DFT results

When GaAl2PAs2 (space group Imm2) (-3% isotropic strain within the (100) plane) is calculated with DFT (PBEsol), the static dielectric constant is 12. When MgZnS2 (space group R3m) is calculated with DFT (PBEsol), the static dielectric constant is 8. When Rb2SiH6 (space group Fm-3m) is calculated with DFT (PBEsol), the static dielectric constant is 6. When Cs2U2O7 (space group C2/m) is calculated with DFT (PBEsol), the static dielectric constant is 14.